Relaxed structures from a DFT study of B on Si's site next to Ga on Si's site in SiC (P63mc)

They can include metastable forms and reference structures, such as a clean host or a free molecule. Learned potentials proposed many of the starting structures, and made any amorphous part.

A periodic cell (BC200GaSi198, charge -1, net moment 1 μB), relaxed in DD-r2SCAN (15.1% exact exchange):
400
Lattice="15.3472 0 0 -7.6736 13.291 0 0 0 20.0951" pbc="T T T"
Si 6.146 0.003 0.001
Si 9.209 0.002 0.001
Si 12.279 0.001 0.002
Si -1.535 2.659 0
Si 4.604 2.653 0.002
Si 7.676 2.659 -0.001
Si 10.743 2.662 0.001
Si -3.072 5.324 0.004
Si -0.001 5.317 0
Si 3.069 5.315 0.001
Si 6.14 5.316 0.001
Si 9.211 5.325 0.004
Si -4.605 7.997 0.032
Si -1.537 7.976 0
Si 1.534 7.975 0.002
Si 4.606 7.975 0.001
Si 7.677 7.978 0.004
Si -6.119 10.622 0.046
Si -3.102 10.616 0.016
Si -0.012 10.632 0.008
Si 3.068 10.634 0.003
Si 6.146 10.633 0.007
Si -7.673 13.288 0.005
C 2.98 0.033 1.839
C 6.219 0.027 1.846
C 9.226 0 1.885
C 12.28 0 1.885
C -1.536 2.661 1.884
C 1.526 2.666 1.881
C 4.603 2.652 1.885
C 7.684 2.671 1.883
C 10.746 2.664 1.884
C -3.073 5.332 1.886
C 0 5.317 1.883
C 3.07 5.316 1.884
C 6.139 5.317 1.884
C 9.217 5.337 1.886
C -1.528 7.962 1.881
C 1.536 7.974 1.885
C 4.605 7.974 1.884
C 7.672 7.976 1.884
C -4.599 8.057 1.91
C -3.202 10.395 1.879
C -6.049 10.579 1.928
C -0.022 10.631 1.89
C 3.068 10.631 1.886
C 6.153 10.629 1.888
C 7.665 13.279 1.886
Si 0 1.764 2.51
Si 3.057 1.763 2.506
Si 6.148 1.766 2.507
Si 9.212 1.773 2.511
Si 12.278 1.773 2.511
Si -1.538 4.438 2.512
Si 1.533 4.431 2.512
Si 4.605 4.424 2.512
Si 7.68 4.443 2.512
Si 10.744 4.441 2.511
Si -3.086 7.125 2.513
Si 0.003 7.087 2.514
Si 3.072 7.089 2.512
Si 6.144 7.092 2.512
Si 9.224 7.131 2.515
Si -1.568 9.733 2.528
Si 1.525 9.748 2.514
Si 4.612 9.746 2.512
Si 7.718 9.75 2.513
B -4.622 9.783 2.534
Si -6.13 12.377 2.507
Ga -3.089 12.428 2.537
Si 0.007 12.413 2.507
Si 3.075 12.406 2.512
Si 6.14 12.402 2.511
C -4.606 9.751 4.29
C -0.001 1.771 4.402
C 3.069 1.766 4.401
C 6.14 1.766 4.402
C 9.21 1.772 4.402
C 12.278 1.773 4.402
C -1.535 4.432 4.402
C 1.535 4.429 4.403
C 4.605 4.427 4.402
C 7.675 4.431 4.402
C 10.743 4.433 4.402
C -3.068 7.092 4.402
C 0.001 7.087 4.404
C 3.07 7.087 4.403
C 6.139 7.088 4.403
C 9.207 7.092 4.402
C -1.535 9.744 4.41
C 1.534 9.746 4.404
C 4.604 9.746 4.403
C 7.673 9.745 4.403
C -6.139 12.406 4.401
C 0.001 12.405 4.403
C 3.071 12.405 4.404
C 6.138 12.404 4.403
C -3.07 12.396 4.506
Si 9.206 -0.001 5.022
Si 12.28 -0.001 5.022
Si -1.534 2.658 5.02
Si 1.537 2.652 5.02
Si 4.604 2.65 5.018
Si 7.672 2.656 5.02
Si 10.743 2.66 5.021
Si -3.07 5.324 5.019
Si 0 5.316 5.022
Si 3.07 5.314 5.021
Si 6.139 5.316 5.021
Si 9.209 5.324 5.018
Si -4.604 8.009 4.983
Si -1.538 7.976 5.023
Si 1.534 7.974 5.022
Si 4.606 7.974 5.021
Si 7.676 7.978 5.02
Si -6.115 10.621 4.983
Si -3.097 10.619 5.006
Si -0.005 10.633 5.02
Si 3.07 10.632 5.021
Si 6.145 10.631 5.019
Si -7.668 13.286 5.018
Si -4.604 13.279 5.036
Si -1.539 13.28 5.036
C -0.001 0 6.907
C 3.061 0.003 6.924
C 6.146 0.002 6.923
C 9.209 0 6.909
C 12.278 0 6.908
C -1.535 2.658 6.907
C 1.534 2.657 6.908
C 4.604 2.656 6.907
C 7.674 2.658 6.908
C 10.743 2.659 6.907
C -3.069 5.318 6.905
C 0 5.315 6.908
C 3.07 5.315 6.908
C 6.139 5.315 6.907
C 9.208 5.318 6.905
C -4.604 7.981 6.889
C -1.534 7.972 6.91
C 1.535 7.974 6.908
C 4.604 7.974 6.908
C 7.673 7.974 6.907
C -6.133 10.629 6.891
C -3.076 10.618 6.909
C -0.001 10.632 6.908
C 3.069 10.633 6.908
C 6.139 10.632 6.906
Si 1.533 0.885 7.54
Si 4.603 0.883 7.537
Si 7.675 0.886 7.541
Si 10.743 0.886 7.534
Si 13.814 0.885 7.533
Si 0 3.543 7.534
Si 3.07 3.542 7.534
Si 6.138 3.542 7.533
Si 9.208 3.546 7.533
Si 12.277 3.546 7.533
Si -1.535 6.203 7.534
Si 1.535 6.202 7.534
Si 4.604 6.202 7.534
Si 7.674 6.204 7.532
Si 10.742 6.211 7.523
Si -3.073 8.858 7.534
Si -0.002 8.861 7.534
Si 3.07 8.861 7.534
Si 6.14 8.861 7.533
Si 9.212 8.863 7.524
Si -4.605 11.513 7.531
Si -1.542 11.514 7.53
Si 1.533 11.519 7.534
Si 4.606 11.518 7.533
Si 7.68 11.515 7.524
C 1.532 0.887 9.431
C 4.604 0.886 9.43
C 7.676 0.887 9.431
C 10.743 0.886 9.426
C 13.812 0.886 9.426
C 0 3.544 9.426
C 3.069 3.544 9.426
C 6.139 3.544 9.426
C 9.208 3.545 9.425
C 12.277 3.545 9.425
C -1.534 6.202 9.426
C 1.535 6.202 9.426
C 4.604 6.202 9.426
C 7.673 6.202 9.425
C 10.743 6.204 9.42
C -3.07 8.857 9.428
C 0 8.86 9.427
C 3.069 8.86 9.426
C 6.138 8.86 9.425
C 9.209 8.86 9.422
C -4.605 11.517 9.426
C -1.536 11.517 9.426
C 1.534 11.519 9.427
C 4.604 11.519 9.426
C 7.675 11.518 9.421
Si 9.209 0 10.048
Si 12.278 0 10.045
Si -1.535 2.658 10.045
Si 1.534 2.658 10.047
Si 4.604 2.657 10.047
Si 7.674 2.659 10.047
Si 10.743 2.659 10.045
Si -3.071 5.318 10.043
Si -0.001 5.316 10.046
Si 3.069 5.316 10.046
Si 6.139 5.316 10.045
Si 9.209 5.318 10.043
Si -4.605 7.975 10.044
Si -1.536 7.974 10.046
Si 1.534 7.975 10.046
Si 4.604 7.975 10.046
Si 7.675 7.975 10.043
Si -6.139 10.632 10.043
Si -3.071 10.631 10.045
Si -0.002 10.633 10.045
Si 3.069 10.633 10.046
Si 6.14 10.633 10.043
Si -4.605 13.289 10.046
Si -1.535 13.29 10.046
Si 7.673 13.289 10.045
C 3.069 0 11.931
C 6.139 -0.001 11.932
C 9.209 0 11.933
C 12.277 0 11.931
C 15.346 -0.001 11.931
C -1.535 2.658 11.931
C 1.534 2.659 11.932
C 4.604 2.658 11.932
C 7.673 2.659 11.932
C 10.743 2.659 11.931
C -3.07 5.317 11.929
C 0 5.316 11.931
C 3.069 5.317 11.931
C 6.139 5.317 11.931
C 9.208 5.317 11.929
C -4.605 7.974 11.93
C -1.535 7.974 11.931
C 1.535 7.975 11.931
C 4.604 7.975 11.931
C 7.673 7.975 11.929
C -6.14 10.632 11.93
C -3.07 10.632 11.931
C 0 10.633 11.931
C 3.069 10.633 11.931
C 6.139 10.633 11.93
Si -0.001 1.771 12.56
Si 3.069 1.772 12.56
Si 6.139 1.771 12.56
Si 9.208 1.772 12.56
Si 12.277 1.772 12.559
Si -1.536 4.431 12.559
Si 1.534 4.431 12.559
Si 4.604 4.43 12.56
Si 7.674 4.431 12.559
Si 10.742 4.431 12.559
Si -3.07 7.089 12.559
Si 0 7.089 12.559
Si 3.069 7.089 12.56
Si 6.139 7.089 12.559
Si 9.208 7.089 12.559
Si -4.605 9.747 12.559
Si -1.536 9.747 12.56
Si 1.534 9.747 12.561
Si 4.604 9.747 12.56
Si 7.673 9.747 12.559
Si -6.14 12.404 12.559
Si -3.07 12.404 12.56
Si -0.001 12.405 12.561
Si 3.07 12.405 12.56
Si 6.138 12.404 12.56
C -0.001 1.772 14.45
C 3.069 1.772 14.449
C 9.208 1.772 14.45
C 12.277 1.772 14.45
C -1.536 4.431 14.45
C 1.534 4.432 14.449
C 4.604 4.431 14.45
C 7.674 4.432 14.449
C 10.742 4.431 14.45
C -3.07 7.089 14.449
C 0 7.089 14.449
C 6.139 7.089 14.45
C 9.207 7.089 14.449
C -4.605 9.747 14.449
C -1.535 9.747 14.45
C 7.673 9.747 14.45
C -6.14 12.405 14.449
C -3.07 12.405 14.45
C 3.07 12.405 14.45
C 6.138 12.404 14.449
C 6.139 1.772 14.451
C 3.069 7.089 14.45
C 1.534 9.748 14.452
C 4.604 9.747 14.451
C 0 12.405 14.451
Si 3.069 0 15.073
Si 6.138 -0.001 15.075
Si 9.209 -0.001 15.071
Si 12.277 0 15.072
Si -1.535 2.658 15.072
Si 1.534 2.659 15.07
Si 4.604 2.658 15.072
Si 7.673 2.66 15.071
Si 10.743 2.659 15.072
Si -3.071 5.318 15.073
Si -0.001 5.317 15.071
Si 3.069 5.317 15.072
Si 6.139 5.317 15.072
Si 9.208 5.318 15.073
Si -4.606 7.976 15.071
Si -1.535 7.975 15.07
Si 1.534 7.975 15.072
Si 4.604 7.975 15.073
Si 7.673 7.975 15.073
Si -6.14 10.633 15.073
Si -3.071 10.634 15.073
Si -0.002 10.634 15.075
Si 3.069 10.633 15.074
Si 6.139 10.633 15.075
Si 7.672 13.289 15.072
C 3.067 0 16.954
C 9.21 -0.001 16.953
C 12.277 0 16.955
C -1.536 2.659 16.955
C 1.533 2.661 16.95
C 4.604 2.658 16.955
C 7.674 2.661 16.952
C 10.743 2.659 16.955
C -3.071 5.319 16.956
C -0.001 5.318 16.954
C 3.069 5.317 16.955
C 6.139 5.317 16.955
C 9.209 5.319 16.957
C -1.534 7.975 16.952
C 1.534 7.975 16.956
C 4.604 7.975 16.956
C 7.674 7.976 16.956
C 10.741 7.976 16.951
C -6.14 10.632 16.954
C -3.073 10.632 16.954
C -0.004 10.634 16.959
C 3.068 10.634 16.957
C 6.14 10.634 16.959
C -1.535 13.289 16.958
C 7.671 13.288 16.954
Si 1.529 0.888 17.58
Si 4.602 0.885 17.588
Si 7.676 0.888 17.581
Si 10.743 0.887 17.585
Si 13.812 0.885 17.586
Si -0.001 3.545 17.583
Si 3.069 3.544 17.585
Si 6.138 3.544 17.585
Si 9.209 3.547 17.586
Si 12.277 3.547 17.586
Si -1.536 6.204 17.584
Si 1.534 6.203 17.585
Si 4.604 6.203 17.585
Si 7.674 6.204 17.587
Si 10.743 6.21 17.592
Si -3.072 8.859 17.58
Si -0.001 8.861 17.586
Si 3.069 8.861 17.586
Si 6.14 8.861 17.588
Si 9.209 8.863 17.591
Si -4.608 11.518 17.589
Si -1.543 11.516 17.596
Si 1.532 11.519 17.588
Si 4.605 11.519 17.588
Si 7.679 11.516 17.596
C 1.523 0.892 19.457
C 4.602 0.885 19.473
C 7.681 0.891 19.46
C 10.745 0.888 19.473
C 13.811 0.886 19.474
C -0.002 3.547 19.472
C 3.068 3.544 19.473
C 6.139 3.544 19.474
C 12.277 3.549 19.475
C 9.21 3.55 19.474
C -1.534 6.203 19.472
C 1.535 6.203 19.474
C 4.604 6.202 19.474
C 7.673 6.204 19.474
C 10.743 6.215 19.483
C -3.07 8.85 19.459
C -0.001 8.86 19.474
C 3.069 8.861 19.475
C 6.139 8.861 19.475
C 9.209 8.862 19.475
C -4.611 11.52 19.471
C -1.551 11.512 19.491
C 1.529 11.518 19.478
C 4.605 11.518 19.477
C 7.684 11.513 19.488
Si 3.054 0.004 20.092
Si 1.531 2.657 20.093

A periodic cell (BC200GaSi198, charge -2), relaxed in DD-r2SCAN (15.1% exact exchange):
400
Lattice="15.3472 0 0 -7.6736 13.291 0 0 0 20.0951" pbc="T T T"
Si 0 0.001 0.002
Si 3.069 0.002 0.003
Si 6.139 0.001 0.002
Si 9.209 0 0.002
Si 12.278 0.003 0.007
Si -1.534 2.659 0.007
Si 1.535 2.66 0.003
Si 4.602 2.659 0.004
Si 7.673 2.659 0.002
Si 10.745 2.658 0.007
Si -3.068 5.316 0.006
Si 0 5.316 0.006
Si 3.068 5.316 0.004
Si 6.138 5.317 0.002
Si 9.209 5.316 0.004
Si -4.605 7.975 0.001
Si -1.533 7.974 0.003
Si 1.534 7.974 0.005
Si 4.603 7.975 0.002
Si 7.673 7.975 0.002
Si -6.14 10.634 0.001
Si -3.069 10.633 0.002
Si 0 10.632 0.002
Si 3.069 10.633 0.003
Si 6.139 10.634 0.003
C 0.001 0 1.88
C 3.069 0.003 1.885
C 6.138 0 1.883
C 12.279 0.004 1.889
C -1.532 2.659 1.884
C 1.536 2.66 1.88
C 4.602 2.658 1.885
C 7.671 2.659 1.881
C 10.745 2.657 1.888
C -3.068 5.317 1.884
C 0 5.315 1.884
C 3.068 5.316 1.885
C 6.138 5.317 1.884
C 9.209 5.317 1.884
C -4.606 7.976 1.879
C -1.531 7.975 1.882
C 1.533 7.973 1.887
C 4.604 7.975 1.884
C 7.673 7.975 1.884
C -6.139 10.634 1.882
C -3.069 10.634 1.883
C 0 10.633 1.884
C 3.069 10.634 1.885
C 6.139 10.634 1.884
C 1.535 13.289 1.881
Si 0.004 1.774 2.52
Si 3.063 1.776 2.525
Si 6.137 1.774 2.516
Si 9.207 1.771 2.514
Si 12.286 1.779 2.536
Si -1.533 4.429 2.531
Si 1.531 4.429 2.525
Si 4.602 4.431 2.518
Si 7.674 4.43 2.517
Si 10.746 4.43 2.524
Si -3.069 7.091 2.513
Si -0.001 7.081 2.528
Si 3.068 7.087 2.518
Si 6.139 7.089 2.516
Si 9.21 7.088 2.516
Si -4.605 9.747 2.514
Si -1.534 9.745 2.517
Si 1.535 9.745 2.518
Si 4.604 9.748 2.517
Si 7.674 9.748 2.516
Si -6.14 12.407 2.516
Si -3.071 12.406 2.516
Si 0 12.405 2.516
Si 3.071 12.408 2.519
Si 6.14 12.409 2.519
C 0.012 1.768 4.389
C 3.061 1.778 4.412
C 6.134 1.773 4.403
C 9.2 1.768 4.389
C 12.291 1.783 4.422
C -1.534 4.431 4.406
C 1.534 4.429 4.404
C 4.603 4.431 4.403
C 7.673 4.431 4.403
C 10.744 4.431 4.404
C -3.07 7.1 4.387
C 0 7.077 4.415
C 3.069 7.088 4.404
C 6.139 7.089 4.403
C 9.208 7.09 4.403
C -4.605 9.749 4.4
C -1.534 9.747 4.403
C 1.535 9.745 4.406
C 4.605 9.748 4.404
C 7.673 9.747 4.403
C -6.137 12.404 4.401
C -3.072 12.406 4.403
C -0.002 12.403 4.402
C 3.072 12.408 4.406
C 6.14 12.407 4.404
Si 0.003 0.008 5.03
Si 3.065 0.007 5.029
Si 6.137 0.001 5.025
Si 9.207 0.002 5.027
Si 12.284 0.015 5.036
Si 4.596 2.658 5.031
Si 7.672 2.656 5.027
Si 10.739 2.654 5.041
Si -3.065 5.327 5.037
Si 3.063 5.312 5.03
Si 6.138 5.315 5.027
Si 9.214 5.313 5.03
Si -4.6 7.976 5.026
Si -1.533 7.969 5.031
Si 1.529 7.967 5.032
Si 4.602 7.974 5.026
Si 7.675 7.975 5.026
Si -6.138 10.636 5.026
Si -3.069 10.633 5.025
Si -0.001 10.632 5.027
Si 3.069 10.636 5.028
Si 6.139 10.638 5.027
Si -1.497 2.667 5.085
Si 1.516 2.667 5.069
Si -0.004 5.29 5.075
C 3.061 0.011 6.909
C 6.134 0 6.908
C 12.291 0.02 6.913
C 10.665 2.613 6.877
C -1.337 2.671 6.92
C 1.464 2.708 6.944
C 4.587 2.662 6.911
C 7.653 2.66 6.909
C 0 5.208 6.946
C 3.069 5.317 6.907
C 6.136 5.318 6.909
C 9.209 5.317 6.91
C -3.071 5.417 6.872
C -4.613 7.99 6.907
C -1.521 7.973 6.91
C 1.531 7.959 6.912
C 4.604 7.974 6.908
C 7.672 7.976 6.909
C -6.14 10.634 6.908
C -3.071 10.634 6.908
C 0 10.63 6.909
C 3.072 10.633 6.91
C 6.139 10.634 6.909
C -7.662 13.276 6.907
C 1.527 13.277 6.909
Si 1.513 0.927 7.53
Si 4.596 0.891 7.532
Si 7.672 0.887 7.532
Si 10.737 0.898 7.526
Si 13.855 0.94 7.525
B 0.012 3.52 7.516
Si 3.024 3.542 7.532
Si 6.124 3.542 7.534
Si 9.212 3.531 7.527
Ga 12.332 3.537 7.533
Si -1.521 6.165 7.524
Si 1.503 6.157 7.531
Si 4.596 6.199 7.534
Si 7.678 6.199 7.534
Si 10.76 6.208 7.526
Si -3.064 8.852 7.532
Si 0 8.854 7.533
Si 3.064 8.854 7.535
Si 6.137 8.863 7.535
Si 9.209 8.866 7.534
Si -4.608 11.527 7.533
Si -1.535 11.518 7.533
Si 1.532 11.517 7.534
Si 4.61 11.537 7.534
Si 7.677 11.525 7.534
C 0 3.539 9.316
C 1.533 0.885 9.424
C 4.603 0.887 9.425
C 7.672 0.886 9.426
C 10.742 0.888 9.426
C 13.816 0.888 9.425
C 3.068 3.546 9.425
C 6.136 3.544 9.427
C 9.208 3.542 9.426
C -1.539 6.199 9.424
C 1.535 6.2 9.424
C 4.603 6.203 9.427
C 7.673 6.203 9.427
C 10.744 6.203 9.426
C -3.069 8.86 9.425
C 0 8.859 9.426
C 3.068 8.86 9.426
C 6.138 8.861 9.427
C 9.208 8.862 9.427
C -4.605 11.52 9.426
C -1.535 11.519 9.426
C 1.534 11.518 9.427
C 4.604 11.521 9.426
C 7.674 11.519 9.427
C 12.277 3.545 9.536
Si -0.003 0.009 10.039
Si 3.062 0.006 10.039
Si 6.137 0.002 10.042
Si 9.213 0.005 10.041
Si 12.284 0.012 10.034
Si -1.517 2.68 10.015
Si 1.501 2.675 10.002
Si 4.596 2.662 10.04
Si 7.677 2.661 10.041
Si -0.006 5.279 9.997
Si 3.062 5.313 10.039
Si 6.138 5.316 10.042
Si 9.215 5.313 10.038
Si -1.535 7.96 10.037
Si 1.532 7.965 10.038
Si 4.602 7.974 10.043
Si 7.674 7.974 10.043
Si 10.745 7.969 10.041
Si -6.14 10.634 10.043
Si -3.071 10.63 10.041
Si 0 10.63 10.043
Si 3.071 10.634 10.041
Si 6.139 10.637 10.042
Si 10.758 2.666 10.054
Si 12.281 5.303 10.052
C 0.001 -0.001 11.931
C 3.069 0 11.929
C 6.138 0 11.93
C 9.207 0 11.932
C 12.278 0.002 11.929
C -1.52 2.656 11.932
C 1.53 2.66 11.915
C 4.603 2.658 11.929
C 7.672 2.657 11.932
C 10.733 2.653 11.948
C -3.07 5.327 11.949
C -0.001 5.309 11.912
C 3.069 5.316 11.93
C 6.138 5.316 11.931
C 9.208 5.316 11.931
C -4.604 7.976 11.932
C -1.535 7.975 11.93
C 1.534 7.973 11.928
C 4.604 7.975 11.931
C 7.673 7.975 11.931
C -6.139 10.633 11.931
C -3.07 10.633 11.93
C -0.001 10.633 11.931
C 3.069 10.633 11.93
C 6.138 10.633 11.931
Si 3.061 1.777 12.545
Si 12.285 1.779 12.549
Si -1.533 4.427 12.549
Si 1.528 4.427 12.545
Si -0.002 7.078 12.544
Si 0.001 1.776 12.553
Si 6.137 1.773 12.555
Si 9.208 1.772 12.563
Si 4.601 4.43 12.554
Si 7.675 4.43 12.555
Si 10.746 4.429 12.558
Si -3.069 7.089 12.562
Si 3.067 7.086 12.554
Si 6.138 7.088 12.556
Si 9.21 7.087 12.555
Si -4.605 9.746 12.556
Si -1.535 9.744 12.554
Si 1.534 9.744 12.554
Si 4.604 9.748 12.555
Si 7.673 9.748 12.556
Si -6.141 12.407 12.554
Si -3.071 12.406 12.554
Si 0 12.405 12.555
Si 3.071 12.408 12.554
Si 6.139 12.409 12.554
C 3.068 1.773 14.444
C 6.138 1.772 14.449
C 12.279 1.773 14.449
C -1.534 4.431 14.45
C 1.534 4.43 14.445
C 4.604 4.431 14.448
C 0 7.086 14.444
C 3.069 7.089 14.448
C 6.138 7.089 14.449
C -4.605 9.747 14.45
C -1.535 9.747 14.449
C 1.534 9.746 14.448
C 4.604 9.747 14.449
C 7.673 9.747 14.45
C -6.139 12.405 14.449
C -3.07 12.405 14.448
C -0.001 12.405 14.45
C 3.069 12.406 14.449
C 6.139 12.405 14.449
C 0.003 1.771 14.451
C 9.205 1.77 14.456
C 7.673 4.43 14.45
C 10.742 4.431 14.454
C -3.07 7.093 14.455
C 9.208 7.089 14.45
Si 0 0.002 15.068
Si 3.068 0.002 15.066
Si 6.138 0 15.068
Si 9.208 0 15.07
Si 12.278 0.002 15.067
Si -1.533 2.659 15.066
Si 1.534 2.659 15.066
Si 4.602 2.658 15.066
Si 7.672 2.658 15.07
Si 10.744 2.658 15.068
Si -3.068 5.316 15.068
Si -0.001 5.315 15.066
Si 3.067 5.315 15.066
Si 6.138 5.316 15.068
Si 9.209 5.316 15.07
Si -4.604 7.975 15.07
Si -1.534 7.974 15.068
Si 1.533 7.973 15.065
Si 4.603 7.975 15.068
Si 7.674 7.975 15.068
Si -6.139 10.634 15.068
Si -3.069 10.633 15.068
Si 0 10.632 15.068
Si 3.069 10.634 15.068
Si 6.138 10.634 15.068
C 0 0 16.955
C 3.069 0.001 16.953
C 6.139 0 16.954
C 9.208 -0.001 16.956
C 12.278 0 16.955
C -1.534 2.658 16.955
C 1.535 2.659 16.954
C 4.603 2.658 16.953
C 7.673 2.659 16.956
C 10.743 2.658 16.956
C -3.069 5.317 16.955
C 0 5.317 16.954
C 3.069 5.317 16.953
C 6.138 5.317 16.954
C 9.208 5.317 16.956
C -4.605 7.975 16.956
C -1.533 7.975 16.955
C 1.534 7.974 16.953
C 4.604 7.975 16.954
C 7.673 7.975 16.954
C -6.139 10.633 16.954
C -3.069 10.633 16.954
C 0 10.633 16.954
C 3.069 10.633 16.954
C 6.138 10.633 16.955
Si 1.534 0.887 17.583
Si 4.603 0.887 17.583
Si 7.673 0.886 17.584
Si 10.744 0.887 17.585
Si 13.812 0.887 17.584
Si 0 3.545 17.584
Si 3.069 3.545 17.583
Si 6.137 3.544 17.584
Si 9.209 3.544 17.585
Si 12.278 3.544 17.585
Si -1.534 6.202 17.584
Si 1.534 6.202 17.584
Si 4.603 6.202 17.583
Si 7.673 6.202 17.584
Si 10.744 6.202 17.585
Si -3.069 8.86 17.584
Si 0 8.86 17.584
Si 3.068 8.861 17.584
Si 6.138 8.861 17.584
Si 9.208 8.861 17.584
Si -4.604 11.52 17.583
Si -1.535 11.519 17.583
Si 1.535 11.519 17.584
Si 4.604 11.52 17.585
Si 7.673 11.52 17.583
C 1.535 0.887 19.472
C 4.604 0.887 19.473
C 7.673 0.886 19.473
C 10.743 0.886 19.475
C 13.812 0.887 19.474
C 0 3.545 19.473
C 3.07 3.545 19.472
C 6.137 3.545 19.473
C 9.209 3.544 19.475
C 12.278 3.544 19.474
C -1.534 6.203 19.474
C 1.534 6.203 19.474
C 4.604 6.203 19.473
C 7.673 6.203 19.474
C 10.743 6.203 19.474
C -3.069 8.861 19.473
C 0.001 8.861 19.473
C 3.069 8.861 19.474
C 6.138 8.861 19.474
C 9.207 8.861 19.472
C -4.604 11.52 19.473
C -1.534 11.519 19.473
C 1.535 11.518 19.473
C 4.604 11.52 19.475
C 7.673 11.519 19.472
